| Formula | Symmetry | Theory | Real part ε$_1$ of the complex permittivity for 633 nm light | Imaginary permittivity ε″ at 633 nm |
|---|---|---|---|---|
| SmNiAs | P-6m2 | r²SCAN | -1.5 | 11 |
| PdCu3Al4 | P4/mmm | r²SCAN | -12 | 31 |
| Ta$_4$SiTe$_4$ | Pbam | r²SCAN+rVV10 | 5.8 | 14 |
| EuZnPH | P6$_3$mc | r²SCAN | 8.1 | 1.9 |
| NdSb | Fm-3m | r²SCAN+rVV10 | 7.8 | 11 |
| Zr$_4$AuGaN$_2$ | P-6m2 | r²SCAN | -2.2 | 20 |
| TiVB$_4$ | P6/mmm | r²SCAN | 1.5 | 18 |
| LiTa2Ru3 | P4/mmm | r²SCAN | 15 | 29 |
| ThGa$_2$ | P6/mmm | r²SCAN | -1.3 | 21 |
| Y$_2$NiSn$_3$ | Cm | r²SCAN | 1.1 | 22 |
| LaYSbO$_2$ | I4mm | r²SCAN | 1.6 | 0.57 |
| Th$_2$GeSe | R-3m | r²SCAN+rVV10 | 5.1 | 7.8 |
| SrPdAuGa$_2$ | I-4m2 | r²SCAN | -12 | 13 |
| PdAu$_5$In$_2$ | Pbam | r²SCAN | -7.2 | 12 |
| Zr$_{10}$AlSnSb$_4$ | I422 | r²SCAN | 0.84 | 16 |
| Ti$_3$Co$_2$Ga | P4/mmm | r²SCAN | 10 | 21 |
| Ca$_2$Ir$_2$Sn | C2/c | r²SCAN | 7.6 | 14 |
| La$_6$GeSi$_2$Br$_3$ | C2/m | r²SCAN+rVV10 | 6.0 | 6.6 |
| Pa$_2$InSb$_3$ | P-4m2 | r²SCAN+rVV10 | 3.1 | 25 |
| Sr$_2$NiPtZn$_6$ | Fm-3m | r²SCAN | 6.1 | 14 |
| Pd6Sn2Sb | P-62m | r²SCAN | -5.1 | 20 |
| CaCu$_3$Al$_2$ | P6/mmm | r²SCAN | -5.5 | 9.8 |
| Ni2B | I4/mcm | r²SCAN | 1.6 | 21 |
| Ta$_5$NbRu$_4$ | C2/m | r²SCAN | 4.2 | 33 |